DFT results

Calculations on a Co atom occupying an Al lattice site (CoAl) in aluminium nitride (charge +1, spin 5/2, about C3v symmetry, nucleus: Co with 4 N at 1.90 Å, part of the defect and with the most spin) with r²SCAN on HSE06 geometries (remark: transition-metal guests' couplings missed their lab check; the orbital term is left out, and may be large; in a test radical the isotropic part was over 25% off the all-electron value) yield an isotropic hyperfine coupling constant of ⁵⁹Co of -106 MHz and a ⁵⁹Co anisotropic HFCC T (A_∥ = a_iso + 2T) of 0.58 MHz.
Calculations on a Co atom occupying a La lattice site (CoLa) in hexagonal lanthanum sesquioxide (charge 0, spin 2, about Cs symmetry, nucleus: Co with 4 O at 1.83 to 1.95 Å, part of the defect and with the most spin) with HSE06 hybrid DFT (remark: transition-metal guests' couplings missed their lab check; the orbital term is left out, and may be large) yield an isotropic hyperfine coupling constant of ⁵⁹Co of -120 MHz and a ⁵⁹Co anisotropic HFCC T (A_∥ = a_iso + 2T) of 45.7 MHz.
With PBEsol on HSE06 geometries, we obtain for a Co interstitial defect neighboring Ga at a substitutional site (Co_i–Ga_Si) in elemental silicon (charge 0, spin 1, about C3v symmetry, nucleus: Co with 1 Ga at 2.43 Å and 9 Si at 2.45 to 2.76 Å, part of the defect and with the most spin) (remark: transition-metal guests' couplings missed their lab check; the orbital term is left out, and may be large) an isotropic hyperfine coupling constant of ⁵⁹Co of -95.5 MHz and a ⁵⁹Co anisotropic HFCC T (A_∥ = a_iso + 2T) of 14.6 MHz.
Calculations on a Co interstitial defect (Co_i) in zincblende Si0.5Ge0.5 (an ordered alloy, charge +1, spin 1, about Td symmetry, nucleus: Co with 4 Si at 2.45 to 2.46 Å and 6 Ge at 2.80 to 2.81 Å, part of the defect and with the most spin) with r²SCAN on HSE06 geometries (remark: transition-metal guests' couplings missed their lab check; the orbital term is left out, and may be large; in a test radical the isotropic part was over 25% off the all-electron value) yield an isotropic hyperfine coupling constant of ⁵⁹Co of -90.7 MHz and a ⁵⁹Co anisotropic HFCC T (A_∥ = a_iso + 2T) of 0.00 MHz.